First-principles data

Calculations on NaSbF6 (sodium hexafluoroantimonate) in Fm-3m (uniaxial [111] strain of +3%) with PBEsol yield an energy relative to the unstrained structure of 0.196 meV/atom and a uniaxial tensile stress (negative in compression) of 0.277 GPa.
With rigid-ion Morse (force field), we obtain for cassiterite (tin dioxide) (-2.4% (001) biaxial strain) an energy relative to the unstrained structure of 18.29 meV/atom and an average in-plane stress (tensile positive) of -10.54 GPa.
Calculations on ordered Sn0.5Ge0.5 in F-43m (-0.8% (001) biaxial strain) with GFN1-xTB (tight binding) yield an energy relative to the unstrained structure of 0.783 meV/atom and an average in-plane stress (tensile positive) of -0.569 GPa.
Calculations on B2 ZrRu in Pm-3m (-3% biaxial strain in the (001) plane) with PET-MAD-S 1.6 (machine-learned potential) yield an energy relative to the unstrained structure of 31.71 meV/atom and an average in-plane stress (tensile positive) of -10.45 GPa.
Calculations on rock-salt potassium fluoride (+1.5% (001) biaxial strain) with PET-OMat-S (machine-learned potential) yield an energy relative to the unstrained structure of 1.781 meV/atom and an average in-plane stress (tensile positive) of 0.913 GPa.
With PBEsol, we obtain for ordered In0.5Ga0.5N in R3m (uniaxial [0001] strain of +1.2%) an energy relative to the unstrained structure of 1.570 meV/atom and a uniaxial tensile stress (negative in compression) of 3.310 GPa.
With PET-MAD-S 1.6 (machine-learned potential), we obtain for 3C-silicon carbide in F-43m (-0.5% (001) biaxial strain) an energy relative to the unstrained structure of 0.636 meV/atom and an average in-plane stress (tensile positive) of -1.986 GPa.
Calculations on B2 IrAl in Pm-3m (-0.5% biaxial strain in the (001) plane) with PBE yield an energy relative to the unstrained structure of 0.722 meV/atom and an average in-plane stress (tensile positive) of -1.387 GPa.
Calculations on Pd in Fm-3m (+2.25% biaxial strain in the (001) plane, other dimensions held) with EAM (force field) yield an energy relative to the unstrained structure of 17.31 meV/atom and an average in-plane stress (tensile positive) of 7.788 GPa.
With PET-OMAD-S (machine-learned potential), we obtain for hexagonal rhenium diboride in P6_3/mmc (uniaxial [0001] strain of +1%) an energy relative to the unstrained structure of 2.321 meV/atom and a uniaxial tensile stress (negative in compression) of 8.127 GPa.
Calculations on IrO2 (iridium oxide) in P4_2/mnm (+2.4% (001) biaxial strain) with MACE-MPA-0 (machine-learned potential) yield an energy relative to the unstrained structure of 14.17 meV/atom and an average in-plane stress (tensile positive) of 8.169 GPa.
Calculations on quartz (silica) in P3_121 (-0.5% (0001) biaxial strain) with non-SCC DFTB (tight binding) yield an energy relative to the unstrained structure of 0.141 meV/atom and an average in-plane stress (tensile positive) of -0.373 GPa.
Calculations on ordered In0.5Al0.5N in R3m (+3% (0001) biaxial strain) with PET-OMAD-S+D3(BJ) (machine-learned potential) yield an energy relative to the unstrained structure of 21.79 meV/atom and an average in-plane stress (tensile positive) of 8.760 GPa.
With PET-MAD-S 1.6 (machine-learned potential), we obtain for calcite-type magnesium carbonate (+0.8% (10-10) biaxial strain) an energy relative to the unstrained structure of 0.837 meV/atom and an average in-plane stress (tensile positive) of 1.757 GPa.
With PBEsol, we obtain for ordered Ge0.5Si0.5C in P-4m2 (+2% biaxial (100) strain at constant perpendicular cell length) an energy relative to the unstrained structure of 13.74 meV/atom and an average in-plane stress (tensile positive) of 9.804 GPa.
With LDA, we obtain for Al2GaP2Sb in P3m1 (ε = +3% along [0001], all other strain components zero) an energy relative to the unstrained structure of 9.215 meV/atom and a uniaxial tensile stress (negative in compression) of 4.303 GPa.
Calculations on beta-BaCu2S2 (-3% (001) biaxial strain) with PBE yield an energy relative to the unstrained structure of 14.03 meV/atom and an average in-plane stress (tensile positive) of -3.970 GPa.
With PBEsol, we obtain for MgGeN2 (magnesium germanium nitride) in P3m1 (+1.6% biaxial (0001) strain at constant perpendicular cell length) an energy relative to the unstrained structure of 6.160 meV/atom and an average in-plane stress (tensile positive) of 5.137 GPa.
With PBE, we obtain for rock-salt MgS in Fm-3m (+4.5% shear strain between [110] and [001]) an energy relative to the unstrained structure of 6.114 meV/atom and a τ of 2.440 GPa.
With PBE+U, we obtain for ZnGeN2 in R-3m (+1% biaxial strain in the (0001) plane, other dimensions held) an energy relative to the unstrained structure of 3.059 meV/atom and an average in-plane stress (tensile positive) of 5.143 GPa.
Calculations on fcc silver (-2% (001) biaxial strain) with PBEsol (remark: doubtful) yield an energy relative to the unstrained structure of 3.746 meV/atom.
With PBE, we obtain for PtS in P42/mmc (-3% biaxial strain in the (001) plane, other dimensions held) an energy relative to the unstrained structure of 29.06 meV/atom and an average in-plane stress (tensile positive) of -8.549 GPa.
With revPBE+D3(BJ), we obtain for wurtzite InN in P63mc (+4.5% biaxial strain in the (0001) plane) an energy relative to the unstrained structure of 42.14 meV/atom and an average in-plane stress (tensile positive) of 9.044 GPa.
With SevenNet-0 (machine-learned potential), we obtain for zinc-blende AlAs in F-43m (+4.5% uniaxial strain along [001], other dimensions held) an energy relative to the unstrained structure of 14.09 meV/atom and a uniaxial tensile stress (negative in compression) of 4.112 GPa.
Calculations on cuprite (cuprous oxide) (ε = +1.5% along [001], all other strain components zero) with rigid-ion Morse (force field) yield an energy relative to the unstrained structure of 0.945 meV/atom and a uniaxial tensile stress (negative in compression) of 1.540 GPa.
Calculations on MgO3Zn2 in I-4m2 (-1% (100) biaxial strain) with rigid-ion Morse (force field) yield an energy relative to the unstrained structure of 1.517 meV/atom and an average in-plane stress (tensile positive) of -2.036 GPa.
Calculations on cubic boron nitride (uniaxial [110] strain of -3%) with PET-OMat-S (machine-learned potential) yield an energy relative to the unstrained structure of 15.77 meV/atom and a uniaxial tensile stress (negative in compression) of -28.80 GPa.
Calculations on AlGaO3 in R3m (-1% (0001) biaxial strain) with PET-OMat-S+D3(BJ) (machine-learned potential) yield an energy relative to the unstrained structure of 2.481 meV/atom and an average in-plane stress (tensile positive) of -3.877 GPa.
Calculations on wurtzite zinc oxide (ε = +2% along [0001], all other strain components zero) with LDA+U yield an energy relative to the unstrained structure of 2.570 meV/atom.
Calculations on AlBP2 in P3m1 (uniaxial [1-100] strain of +1.5%) with LDA yield an energy relative to the unstrained structure of 2.046 meV/atom and a uniaxial tensile stress (negative in compression) of 2.817 GPa.
Calculations on Al in Fm-3m (+2% uniaxial strain along [001]) with PET-OMAD-S (machine-learned potential) yield an energy relative to the unstrained structure of 1.601 meV/atom and a uniaxial tensile stress (negative in compression) of 1.572 GPa.
With PET-MAD-S 1.6 (machine-learned potential), we obtain for delta-AuSn in P63/mmc (+1.6% biaxial strain in the (11-20) plane, other dimensions held) an energy relative to the unstrained structure of 6.356 meV/atom and an average in-plane stress (tensile positive) of 2.587 GPa.